DFT results

r2SCAN-D4//PBE0-D3(BJ) run on gas-phase reaction NbEt5 → NbHEt4 + C2H4 (remark: not checked against measurements) finished: molar enthalpy of reaction, Δ_rH_m, at 298 K = 107.2 kJ mol⁻¹
rev-vdW-DF2//PBE0-D3(BJ) run on gas-phase reaction AlHBr2 → AlBr + HBr (remark: the same calculation in ωB97M-V missed its lab check) finished: 298 K enthalpy of reaction = 193.2 kJ mol⁻¹
PW6B95-D3(BJ)//ωB97X-D3(BJ) run on the gas-phase reaction MoOCl4 + Si(OH)(OSiH3)3 → Mo(OSi(OSiH3)3)(OH)Cl4, second reactant: a molecular model of a lone silanol; surface modeled: silica (remark: not checked against measurements) finished: H(products) − H(reactants) at 298 K = 7.3 kJ mol⁻¹
ωB97M-V//PBE0-D3(BJ) run on the gas-phase reaction Zr(NEt2)(OMe)3 → Zr(NHEt)(OMe)3 + C2H4 (remark: not checked against measurements) finished: molar enthalpy of reaction, Δ_rH_m, at 298 K = 78.1 kJ mol⁻¹, ΔG_rxn at 298 K and 1 bar = 29 kJ mol⁻¹, ΔG_rxn at 500 K and 1 bar = -5 kJ mol⁻¹, ΔG_rxn at 700 K and 1 bar = -39 kJ mol⁻¹